Computed values

With DFT-PBE, we obtain for tetragonal Rb2Mn3Cl12 (space group P-4, no. 81) a net magnetic moment μ of 0.68 Bohr magnetons per atom.
With PBE0, we obtain for layered perovskite Rb2MgF4 a net magnetic moment μ of 0.00 Bohr magnetons per atom.
With DFT (r2SCAN), we obtain for W2RuRhB2 (space group Amm2) a net magnetic moment μ of 0.00 Bohr magnetons per atom.
Calculations on monoclinic Lu4Co4Al3 (space group Pm, no. 6) with DFT (r2SCAN) yield a net magnetic moment μ of 0.00 Bohr magnetons per atom.
Calculations on tetragonal lithium iron arsenide (space group P4/nmm, no. 129) with DFT-PBE yield a net magnetic moment μ of 0.00 Bohr magnetons per atom.
With DFT (r2SCAN), we obtain for monoclinic rhodium(III) oxide (space group C2/m, no. 12) a net magnetic moment μ of 0.00 Bohr magnetons per atom.
With DFT (r2SCAN), we obtain for orthorhombic Li3CrH3O (space group Immm, no. 71) a net magnetic moment μ of 0.00 Bohr magnetons per atom.
Calculations on CsScTe2 (space group R-3m) with r2SCAN+rVV10 yield a net magnetic moment μ of 0.00 Bohr magnetons per atom.
Calculations on monoclinic Al2SiO5 (space group P21/m, no. 11) with DFT (r2SCAN) yield a net magnetic moment μ of 0.00 Bohr magnetons per atom.
Calculations on hexagonal Rh2Be17 (space group P-6m2, no. 187) with DFT-PBE yield a net magnetic moment μ of 0.00 Bohr magnetons per atom.
Calculations on rhombohedral lithium thioantimonate (space group R3c, no. 161) with DFT-PBEsol yield a net magnetic moment μ of 0.00 Bohr magnetons per atom.
Calculations on rhombohedral KRhS2 (space group R-3m, no. 166) with DFT-PBE yield a net magnetic moment μ of 0.00 Bohr magnetons per atom.
With r2SCAN+U, we obtain for tetragonal CaMo2O4 (space group I41/amd, no. 141) a net magnetic moment μ of 0.00 Bohr magnetons per atom.
Calculations on LiH6AsO6 (space group P1) with r2SCAN+rVV10 yield a net magnetic moment μ of 0.00 Bohr magnetons per atom.
With DFT (r2SCAN), we obtain for tetragonal LaMn2TaO6 (space group P42/n, no. 86) a net magnetic moment μ of 0.00 Bohr magnetons per atom.
Calculations on rhombohedral BiAlO3 with r2SCAN+D4 yield a net magnetic moment μ of 0.00 Bohr magnetons per atom.